[PBEsol] Cu₂SnTe₃ (#44), +2% biaxial strain in the (010) plane: mean atomic volume = 29 Å³ per atom